Simulation summary

According to G₀W₀@r²SCAN, InSiTe3 (P-31m) (start: r²SCAN, carriers: electrons) has a minimum eigenvalue of the G0W0 electron effective mass tensor of 0.26 m_0, a m_e* (G0W0, heaviest direction) of 0.41 m_0, an assured DOS mass m_d* for electrons from G₀W₀ of 0.50 m_0, an n-type Fermi surface complexity factor N_v*K* from G0W0 of 4.5 and an assured G₀W₀ conduction-band complexity factor of 1.6. According to r2SCAN meta-GGA, K2Hg3F8 (C2/m) has a magnetic moment per atom of 0.00 μB per atom. According to HSE06 hybrid DFT, BaSiF6 (R-3m, #166) has a theoretical direct band gap of 10.16 eV and a theoretical E_g (with SOC) of 10.17 eV. At the r2SCAN meta-GGA level, La3SiN (Pnma, #62) shows a largest atomic magnetic moment of 0.07 Bohr magnetons, a net magnetization of 0.06 T and a magnitude of the spin polarization at the Fermi level of 6 %. At the RPBE against the same mixture relaxed again level, Hf5TaOs4 (P4/mmm) (compare: mixture) shows a RPBE reaction energy for formation from the competing phases of 40 meV atom⁻¹. At the r2SCAN meta-GGA level, the (100) surface of Sc4Rh7Ge6 (Im-3m) shows a specific surface energy of 1.95 J/m^2. According to r2SCAN meta-GGA, Ag2ZnGeTe4 (I-4) has a density of 5.87 g/cm3, an energy relative to the most stable decomposition products of -11 meV atom⁻¹ and a cohesive energy of 2.74 eV/atom. According to r²SCAN+rVV10, CuPt-ordered GaAlAs2 has a shear elastic modulus of 46 GPa and a Young's modulus E of 115 GPa. At the r2SCAN meta-GGA level, BaIn2C2 (P-3m1, #164) shows an incompressibility of 87 GPa. At the diffusion Monte Carlo on cohesion (with LDA's fixed nodes, against r²SCAN) level, K5Sc3F14 (P4/mnc, #128) shows a change in cohesive energy on going from DFT to diffusion QMC of -0.06 eV/atom. At the r2SCAN meta-GGA level, SrCuZn3 (Cmcm, #63) shows a density of 5.94 g/cm3, an energy relative to the most stable decomposition products of 43 meV atom⁻¹, a cohesive energy of 2.20 eV/atom and a density of states at the Fermi level of 0.52 per eV per atom. At the the RPA on formation and cohesion (on r²SCAN's orbitals) level, Cu4TiS4 (I-42m) shows an E_coh (RPA) of 3.88 eV/atom.